Q: What does optB88-vdW//r2SCAN+rVV10 give for tetrakis(tert-butoxo)hafnium adsorbed on a full inhibitor layer of acetic acid (bound by AcOH + OH* → C2H3O2* + H2O; 6.7 per nm²) on amorphous HfO2 with 6.7 OH per nm² (1.19 nm² cell) (remark: not checked against measurements; crowded by its periodic images; one patch of a glass that a learned potential made)?
A: The energy change on adsorption of the intact molecule (negative if bound) is -1.60 eV.

Task: estimate the r2SCAN + T-matrix result for a La atom occupying a Zn lattice site (LaZn) in ZnInGaO4 in R3m, #160 (ordered cell, defect charge +1) (remark: not checked against measurements; the defect's scattering is probably a little low; a weak resonance can come from the cell's size; the real, disordered material conducts heat much less well).
Answer: frequency of resonant phonon scattering 1.5 THz

Q: What does transition-state theory on HSE06-D3(BJ)//r2SCAN+rVV10 give for SiH2I2 adsorbed on Si(100)-2×1:H, with a single H on every dimer atom (lateral cell area 1.18 nm², under 10 Pa of gas) (remark: not checked against measurements)?
A: The log10(equilibrium coverage) of the molecularly adsorbed species at 250 °C, as a fraction of sites and with reactions neglected is -7.9.

Q: What does transition-state theory on RPBE//r2SCAN+rVV10 give for the etch step (*O)2TiF2 + HF(g) + H2O(g) → (*O)TiF3 + *OH + H2O(g) (HF breaking the Ti-O back bond, with H2O as the proton's relay; once the site has reacted with 1 HF; Ti in place of the reacting Si atom; the site also has a dative bond to *OH) on SiO2(101) surface in the α-cristobalite phase with a silanol number of 4.9 OH/nm² (single silanols) (1.63 nm² surface cell) (remark: r2SCAN+rVV10 missed its lab check on barriers; the products lie above the transition state)?
A: The log10 of the rate constant in s⁻¹ for reaction from the adsorbed state at 25 °C is 5.4, the log10 of the rate constant in s⁻¹ for reaction from the adsorbed state at 250 °C is 9.1 and the log10 of the rate constant in s⁻¹ for reaction from the adsorbed state at 600 °C is 11.0.